Computed values

We ran PBEsol+SOC on Ti incorporated on the Al sublattice (Ti_Al) in chalcopyrite AgAlTe2 (25% Ti-doped) and found that its net spin moment of the cell is 1.003 μB, its largest spin moment on one atom is 0.858 μB and its largest orbital moment on one atom, in size is 0.029 μB.
When Sr4TaTi3O12 [Im-3m] is calculated with DFT (LDA), the density of states within about 0.4 eV of the Fermi level is 0.165 states/eV per atom.
We ran DFT-PBEsol on a neutral Se vacancy defect (v_Se) in CsGaSe2 [C2/c, No. 15] (pure-element reservoirs, 32-atom supercell) and found that its formation energy is 2.08 eV.
When PdCuAsO [P4/nmm, No. 129] is calculated with vdW-DF3-opt1, the density of states within about 0.2 eV of the Fermi level is 0.534 states/eV per atom.
We ran DFT (LDA) on the (11-20) surface of Ba2SnTe3 [P-3m1, No. 164] (slab thickness = 7.1 Å) and found that its calculated smallest direct gap is 0.572 eV.
We ran SG4 on Ca2MgAu [P4/mmm, No. 123] and found that its mean Fermi velocity is 4.849 10⁵ m/s.
We ran HSEsol on As incorporated on the Rh sublattice (As_Rh) in A15 Nb3Rh (1 out of 8) and found that its density of states within about 0.4 eV of the Fermi level is 0.549 states/eV per atom.
We ran HSE12s on a slab model of the (0001) surface of Mg3Bi2 (around 14 Å in thickness) and found that its electron affinity is 4.74 eV.
We ran BEEF-vdW on the (110) surface of CoGaGe [F-43m, No. 216] (slab thickness = 11.8 Å) and found that its work function is 4.78 eV.
When the (110) surface of Rb3CrH6 [Fm-3m] (6.2 Å film) is calculated with HISS, the ionization potential is 5.12 eV.
When a neutral Ru vacancy defect (v_Ru) in La5Ru2Au [Fmmm, No. 69] (pure-element reservoirs, 32-atom supercell) is calculated with r2SCAN+SOC, the formation energy is 1.15 eV.
We ran DFT-PBEsol on ordered NbW0.5Mo1.5 [Cmmm, No. 65] and found that its volume is 16.0 Å³ per atom.